rev-vdW-DF2 gives the band of the Mo-O stretch of O bonded to three Mg and Mo (mixed with the symmetric Mg-O stretch of O bonded to three Mg and Mo; skeletal bend at Mg bonded to six O; one mode per cell) at the reacting site after the step O-H* + MoO2Cl2 → O-MoO2Cl* + HCl on hydroxylated MgO(111), bridging OH density 13.1/nm² (A_cell = 0.9 nm²) (remark: the product may have lower forms) an average length of the stretching bonds of 1.859 Å.
RPBE//r2SCAN+rVV10 gives the etch step (*N)2(*NH)Si(NH2) + HF(g) + MeOH(g) → (*N)2(*NH)SiF + CH3OH(g) + NH3(g) (HF replacing NH2, with MeOH as the proton's relay) on β-Si₃N₄(0001) passivated by 6.0 NH₂ and 6.0 NH per nm² (A = 1.50 nm² per surface cell) (remark: not checked against measurements) an energy of the separated products relative to the separated reactants of -1.14 eV, an energy of the adsorbed product state with respect to the separated reactants of -1.07 eV and an energy change on desorption of both gaseous products of -0.07 eV.
r2SCAN gives diffusion of the interstitial N along the (114)[1-10] symmetric tilt grain boundary in C11b WSi2 (remark: not checked against measurements) an Em along [1-10] of 1.75 eV, an Em along [22-1] of 1.75 eV, an excess migration barrier over bulk for the easiest direction of 0.86 eV and a migration barrier in the easiest direction minus the bulk's, plus the segregation energy of -1.70 eV.
HSE06 ΔSCF on r2SCAN geometries predicts that the O atom (of those within 4 Å) whose 1s level changes most at an O vacancy holding one H (charge +1) in a-In–Ga–Zn–O with cation ratio In:Ga:Zn = 2:1:2 (remark: not checked against measurements; a learned potential made the glass; some sites include a lasting rearrangement of the glass) has a site-to-site variation (1σ) in the O 1s core-level shift across 21 sites of 0.36 eV.
PBEsol on HSE06 geometries gives Cr on Ti's site in rutile TiO2 in P42/mnm (charge 0, spin 1, about C2 symmetry, nucleus: Ti with 6 O at 1.85 to 2.09 Å, 3.55 Å from the atom with the most spin, mean of 2 alike) (remark: hardly checked against measurements for such a metal) an isotropic hyperfine parameter a for ⁴⁷Ti of -0.83 MHz and a dipolar hyperfine constant T for ⁴⁷Ti (A∥ = a_iso + 2T) of -0.31 MHz.
binary-encounter-Bethe (BEB) theory on G0W0 levels//ωB97X-D3(BJ) predicts that gaseous TaMe4 (name: tetramethyltantalum) (remark: not checked against measurements; a structure keeps a stray imaginary mode) has a total electron-impact ionization cross section at 8 eV of 0.386 Å², a total electron-impact ionization cross section at 10 eV of 0.798 Å², a total electron-impact ionization cross section at 12 eV of 1.93 Å², a total electron-impact ionization cross section at 15 eV of 4.39 Å², a total electron-impact ionization cross section at 20 eV of 9.15 Å² and a total electron-impact ionization cross section at 30 eV of 15.3 Å².
r2SCAN+rVV10 on rescaled rev-vdW-DF2 geometries gives outward B diffusion at Rh(110) (B areal density 1.6 nm⁻², from the energetically preferred site 2.15–4.3 Å below the surface to that in the top 2.15 Å) (remark: not checked against measurements) a ZPE-uncorrected overall barrier of 1.88 eV.
RPBE ΔSCF on r2SCAN+rVV10 geometries predicts that an O atom (in OH; bonded to H, and to Pd of the surface; accepting an H bond from O) of reacted H2O2 (split into 2 × OH (on Pd)) on pristine Pd(111) (θ = 0.95 nm⁻²) (remark: not checked against measurements; other products may be lower) has an O 1s core-level shift relative to O bonded to H and O in gas-phase H₂O₂ (adsorbate-free surface's work function added) of -6.22 eV.